Simulation summary

Formula  Symmetry  Functional  Remark  Highest zone-center phonon [cm-1]
Ag5Sn  No. 12  PET-OMAD-S (machine-learned potential)  without LO-TO splitting  165
CaMn2NP  No. 63  PET-OMat-S (machine-learned potential)  without LO-TO splitting  686
PdP2S6  No. 5  PET-MAD-S 1.6+D3(BJ) (machine-learned potential)  without LO-TO splitting  572
Ti6MoCo5  No. 71  MACE-MPA-0 (machine-learned potential)  without LO-TO splitting  303
Sc2Ti2Sn2O  No. 139  DFT (PBEsol)  without LO-TO splitting  531
Sc4HfN5  No. 71  DFT (PBEsol)  without LO-TO splitting  572
TiCuB  No. 63  PET-OMAD-S (machine-learned potential)  without LO-TO splitting  849
SrCaNI  No. 166  PET-OMat-S+D3(BJ) (machine-learned potential)  without LO-TO splitting  441
Ta5Mn4Rh  No. 123  MACE-MPA-0 (machine-learned potential)  without LO-TO splitting  255
NbAu4  No. 139  PET-OMat-S (machine-learned potential)  without LO-TO splitting  196
Sc2ZnAl3  No. 194  MACE-MPA-0 (machine-learned potential)  without LO-TO splitting  403
TlHBr2  I4/mcm  DFT (PBEsol)  without LO-TO splitting  938
Hf4GaGeC2  No. 187  DFT (PBEsol)  without LO-TO splitting  606
MgAg2SiSSe3  No. 8  SevenNet-0+D3(BJ) (machine-learned potential)  without LO-TO splitting  434
ordered CsCl0.75Br0.25  No. 139  MACE-MPA-0 (machine-learned potential)  without LO-TO splitting  113
La2RuIr3  P63/mmc  PET-OMat-S (machine-learned potential)  without LO-TO splitting  214